Calculated properties

r2SCAN meta-GGA gives V3Fe3H [P4/mmm] a transport spin polarisation Pt of -5 %, a min. plasma freq. over all directions of 2.45 eV, an ωp (maximum over directions) of 4.11 eV, a product of bulk resistivity and electron mean free path of 15.0 10⁻¹⁶ Ω m², a resistivity–mean free path product along the most favorable axis of 11.8 10⁻¹⁶ Ω m² and a ρλ along the worst axis of 33.1 10⁻¹⁶ Ω m².
r2SCAN meta-GGA predicts that γ′-Fe4N [Pm-3m] has a transport spin polarisation Pt of 28 %, a min. plasma freq. over all directions of 3.24 eV, an ωp (maximum over directions) of 3.24 eV, a product of bulk resistivity and electron mean free path of 17.0 10⁻¹⁶ Ω m², a resistivity–mean free path product along the most favorable axis of 17.0 10⁻¹⁶ Ω m² and a ρλ along the worst axis of 17.0 10⁻¹⁶ Ω m².
r2SCAN meta-GGA predicts that B4 Mn2 Mo1 [Immm] has a transport spin polarisation Pt of -18 %, a min. plasma freq. over all directions of 4.17 eV, an ωp (maximum over directions) of 4.76 eV, a product of bulk resistivity and electron mean free path of 11.6 10⁻¹⁶ Ω m², a resistivity–mean free path product along the most favorable axis of 10.2 10⁻¹⁶ Ω m² and a ρλ along the worst axis of 14.1 10⁻¹⁶ Ω m².
r2SCAN meta-GGA gives CaCu5-type YFe5 [P6/mmm] a transport spin polarisation Pt of 56 %, a min. plasma freq. over all directions of 4.21 eV, an ωp (maximum over directions) of 4.28 eV, a product of bulk resistivity and electron mean free path of 13.3 10⁻¹⁶ Ω m², a resistivity–mean free path product along the most favorable axis of 12.0 10⁻¹⁶ Ω m² and a ρλ along the worst axis of 14.1 10⁻¹⁶ Ω m².
r²SCAN+rVV10 predicts that Cu1 Fe3 Pt2 [Cmmm] has a transport spin polarisation Pt of 57 %, an rms Fermi velocity of 5.74 10⁵ m/s, a min. plasma freq. over all directions of 5.43 eV, a product of bulk resistivity and electron mean free path of 11.7 10⁻¹⁶ Ω m², a resistivity–mean free path product along the most favorable axis of 10.8 10⁻¹⁶ Ω m² and a ρλ along the worst axis of 13.1 10⁻¹⁶ Ω m².
r2SCAN meta-GGA gives K1 Mn1 Te2 [I-4m2] a transport spin polarisation Pt of 100 %, a min. plasma freq. over all directions of 1.74 eV, an ωp (maximum over directions) of 2.66 eV, a product of bulk resistivity and electron mean free path of 39.4 10⁻¹⁶ Ω m², a resistivity–mean free path product along the most favorable axis of 32.0 10⁻¹⁶ Ω m² and a ρλ along the worst axis of 73.3 10⁻¹⁶ Ω m².
r2SCAN meta-GGA gives LiMnSe2 [P-3m1] a transport spin polarisation Pt of 100 %, a min. plasma freq. over all directions of 2.65 eV, an ωp (maximum over directions) of 2.76 eV, a product of bulk resistivity and electron mean free path of 25.7 10⁻¹⁶ Ω m², a resistivity–mean free path product along the most favorable axis of 23.3 10⁻¹⁶ Ω m² and a ρλ along the worst axis of 27.0 10⁻¹⁶ Ω m².
r2SCAN meta-GGA predicts that Fe2 N1 [P-1] has a transport spin polarisation Pt of -45 %, a min. plasma freq. over all directions of 2.00 eV, an ωp (maximum over directions) of 2.20 eV, a product of bulk resistivity and electron mean free path of 22.3 10⁻¹⁶ Ω m², a resistivity–mean free path product along the most favorable axis of 20.9 10⁻¹⁶ Ω m² and a ρλ along the worst axis of 24.2 10⁻¹⁶ Ω m².
r2SCAN meta-GGA predicts that B4 Mn3 [Immm] has a transport spin polarisation Pt of 37 %, a min. plasma freq. over all directions of 3.08 eV, an ωp (maximum over directions) of 4.33 eV, a product of bulk resistivity and electron mean free path of 14.7 10⁻¹⁶ Ω m², a resistivity–mean free path product along the most favorable axis of 12.0 10⁻¹⁶ Ω m² and a ρλ along the worst axis of 22.9 10⁻¹⁶ Ω m².
r2SCAN meta-GGA gives HfCo3 [Pm-3m] a transport spin polarisation Pt of -45 %, a min. plasma freq. over all directions of 4.57 eV, an ωp (maximum over directions) of 4.57 eV, a product of bulk resistivity and electron mean free path of 9.1 10⁻¹⁶ Ω m², a resistivity–mean free path product along the most favorable axis of 9.1 10⁻¹⁶ Ω m² and a ρλ along the worst axis of 9.1 10⁻¹⁶ Ω m².
r2SCAN meta-GGA gives As1 Fe1 Mn1 [P-62m] a transport spin polarisation Pt of 0.0 %, a min. plasma freq. over all directions of 1.82 eV, an ωp (maximum over directions) of 2.68 eV, a product of bulk resistivity and electron mean free path of 28.9 10⁻¹⁶ Ω m², a resistivity–mean free path product along the most favorable axis of 18.6 10⁻¹⁶ Ω m² and a ρλ along the worst axis of 40.0 10⁻¹⁶ Ω m².
r2SCAN meta-GGA gives Fe3 Ge1 [Pm-3m] a transport spin polarisation Pt of 85 %, a min. plasma freq. over all directions of 5.43 eV, an ωp (maximum over directions) of 5.43 eV, a product of bulk resistivity and electron mean free path of 11.7 10⁻¹⁶ Ω m², a resistivity–mean free path product along the most favorable axis of 11.7 10⁻¹⁶ Ω m² and a ρλ along the worst axis of 11.7 10⁻¹⁶ Ω m².
r2SCAN meta-GGA gives C1 Ga1 Mn3 [Pm-3m] a transport spin polarisation Pt of 0.0 %, a min. plasma freq. over all directions of 2.30 eV, an ωp (maximum over directions) of 2.30 eV, a product of bulk resistivity and electron mean free path of 23.5 10⁻¹⁶ Ω m², a resistivity–mean free path product along the most favorable axis of 23.5 10⁻¹⁶ Ω m² and a ρλ along the worst axis of 23.5 10⁻¹⁶ Ω m².
r2SCAN meta-GGA predicts that As1 Co1 Mn1 [Pnma] has a transport spin polarisation Pt of 14 %, a min. plasma freq. over all directions of 1.20 eV, an ωp (maximum over directions) of 1.47 eV, a product of bulk resistivity and electron mean free path of 60.7 10⁻¹⁶ Ω m², a resistivity–mean free path product along the most favorable axis of 50.0 10⁻¹⁶ Ω m² and a ρλ along the worst axis of 72.6 10⁻¹⁶ Ω m².
r2SCAN meta-GGA predicts that B4 Mn1 Mo2 [Immm] has a transport spin polarisation Pt of 0.0 %, a min. plasma freq. over all directions of 2.73 eV, an ωp (maximum over directions) of 4.25 eV, a product of bulk resistivity and electron mean free path of 15.5 10⁻¹⁶ Ω m², a resistivity–mean free path product along the most favorable axis of 9.9 10⁻¹⁶ Ω m² and a ρλ along the worst axis of 23.6 10⁻¹⁶ Ω m².
r2SCAN meta-GGA predicts that Li1 Mn1 S2 [P4/mmm] has a transport spin polarisation Pt of 100 %, a min. plasma freq. over all directions of 4.06 eV, an ωp (maximum over directions) of 4.07 eV, a product of bulk resistivity and electron mean free path of 18.7 10⁻¹⁶ Ω m², a resistivity–mean free path product along the most favorable axis of 18.0 10⁻¹⁶ Ω m² and a ρλ along the worst axis of 20.3 10⁻¹⁶ Ω m².